{"compound": "FeRh2Al8", "system": "slab cut parallel to the (001) plane, film thickness ~11 Å, plane indexed on the ordered lattice, Si replacing the outermost Al atoms", "method": "HISS", "calculated bandgap [eV]": 0.00}
{"compound": "SbNbSe4", "space_group": "C2/m", "system": "sheet, 2 layers", "method": "rev-vdW-DF2", "calculated bandgap [eV]": 0.00}
{"compound": "CuAgZnSnS4", "space_group": "P21, #4", "experiment": "CuAgZnSnS4 (phase not stated): band gap 1.4 eV", "method": "LDA", "calculated bandgap [eV]": 0.00}
{"compound": "CaAg4Zn2", "space_group": "I4/mmm, #139", "method": "mTASK", "calculated bandgap [eV]": 0.00}
{"compound": "Co5Si", "space_group": "P4/mmm, #123", "system": "(101) surface plane, slab thickness = 7.4 Å", "method": "PBEsol", "calculated bandgap [eV]": 0.00}
{"compound": "Hf2RuSi2", "space_group": "C2/m, #12", "method": "HISS", "calculated bandgap [eV]": 0.00}
{"compound": "Cs3TeO4F", "space_group": "P-43m, #215", "method": "evGW0@PBEsol", "calculated bandgap [eV]": 6.66}
{"compound": "Li2InGaS4", "space_group": "I-4", "method": "HSE06", "calculated bandgap [eV]": 3.73}
{"compound": "ordered Sr0.25Ca0.75ZrO3", "space_group": "P-42m, #111", "method": "TM", "calculated bandgap [eV]": 3.84}
{"compound": "Zr3TaN2", "space_group": "Cmcm, #63", "system": "(100) surface plane, slab thickness = 11.4 Å", "method": "HISS", "calculated bandgap [eV]": 0.00}
{"compound": "YWN3", "space_group": "C2/c, #15", "system": "(001) surface plane, slab thickness = 5.8 Å", "method": "HSE06", "calculated bandgap [eV]": 2.75}
{"compound": "AgCuAu2Sn2", "space_group": "Cmme, #67", "system": "(010) surface plane, slab thickness = 19.9 Å", "method": "vdW-DF3-opt2", "calculated bandgap [eV]": 0.00}
{"compound": "InAl2NP2", "space_group": "Imm2, #44", "system": "(100) surface plane, slab thickness = 5.6 Å", "method": "HSE12s", "calculated bandgap [eV]": 1.64}
{"compound": "Zr2PtNi2", "space_group": "P4/mbm", "system": "(100) surface, 10.3 Å film", "method": "HSE06", "calculated bandgap [eV]": 0.00}
{"compound": "Ta2MoCrN4", "space_group": "P-6m2, #187", "system": "(11-20) surface plane, slab thickness = 5.7 Å", "method": "r²SCAN", "calculated bandgap [eV]": 0.00}
{"compound": "ordered Ga0.4Al0.6As0.6Sb0.4", "space_group": "I-4m2, #119", "system": "(100) surface plane, slab thickness = 4.2 Å", "method": "HSE06", "calculated bandgap [eV]": 1.81}
{"compound": "Zr2RuZn", "space_group": "P4/mmm", "system": "(110) surface, 6.9 Å film", "method": "TASK", "calculated bandgap [eV]": 0.00}
{"compound": "Mg2ScZn", "space_group": "P4mm, #99", "system": "(110) surface plane, slab thickness = 8.9 Å", "method": "r²SCAN", "calculated bandgap [eV]": 0.00}
{"compound": "Bi2SO6", "space_group": "C2/c, #15", "method": "PBEsol", "calculated bandgap [eV]": 2.77}
{"compound": "FrVTe2", "space_group": "C2/c, #15", "system": "(001) surface plane, slab thickness = 8.5 Å", "method": "HISS", "calculated bandgap [eV]": 1.61}
{"compound": "In4GaAsSb4", "space_group": "R3m", "method": "HSE06", "calculated bandgap [eV]": 0.00}
{"compound": "HfTa2NbC4", "space_group": "R3m", "method": "HSE06", "calculated bandgap [eV]": 0.00}
{"compound": "YIr2GaSi", "space_group": "P4/nmm", "system": "(100) surface, 6.1 Å film", "method": "HSE12s", "calculated bandgap [eV]": 0.00}
{"compound": "AgCu6", "space_group": "Immm, #71", "system": "(100) surface plane, slab thickness = 6.6 Å", "method": "HSE06", "calculated bandgap [eV]": 0.00}